{"formula": "Zr3C2", "sg": "R-3m", "xc": "RPA on RPBE's orbitals, for r2SCAN+rVV10's lowest face", "surface formation energy calculated within the random-phase approximation (RPA) [J m-2]": 1.60}
{"formula": "Rb₃BaGd₂Lu₂O₇N", "sg": "Cm", "xc": "r2SCAN+rVV10", "crystallographic density D_x [g/cm^3]": 7.33, "formation energy with respect to competing phases [meV atom⁻¹]": 87, "cohesion energy [eV per atom]": 5.71}
{"formula": "Ac3AuSiSe7", "sg": "P63", "xc": "r2SCAN+rVV10", "volume [Å^3/atom]": 27.6}
{"formula": "lanthanum manganese titanium oxide (LaMn₃Ti₄O₁₂)", "sg": "Im3̄", "case": "neutral oxygen vacancy (VO), O-rich conditions", "xc": "DFT (r2SCAN)", "E_f [eV]": 5.83}